Computed values

1. COOH surface species on tetragonal MoSi₂(110) with Mo and Si in the outermost layer: rev-vdW-DF2 shortest bond from adsorbate O to surface Si 1.83 Å, shortest bond from adsorbate C to surface Mo 2.15 Å, longest O-C bond length within the adsorbate 1.34 Å, O-H bond length within the adsorbate 0.98 Å
2. SiO adsorbed on Ni/Si-terminated NiSi(111): rev-vdW-DF2 shortest bond from adsorbate O to surface Si 1.71 Å, shortest bond from adsorbate Si to surface Si 2.32 Å, shortest bond from adsorbate Si to surface Ni 2.39 Å, O-Si bond length within the adsorbate 1.70 Å
3. EtCOOH adsorbed on bare CoSi2(111), ending in a Si-Co-Si trilayer, 0.91 intact molecules per nm²: r²SCAN+rVV10 (remark: at best metastable, as a reacted form is lower in r2SCAN+rVV10) shortest bond from adsorbate O to surface Si 1.81 Å, largest change in C-O bond length on adsorption -0.069 Å, largest change in O-H bond length on adsorption 0.058 Å, largest change in C-C bond length on adsorption -0.014 Å
4. atomic O adsorbed on bare β-Si3N4(0001), coverage 0.67 per nm²: r²SCAN+rVV10 (remark: the surface is metastable, as it has a lower form; a bond of the surface opens) shortest bond from adsorbate O to surface Si 1.66 Å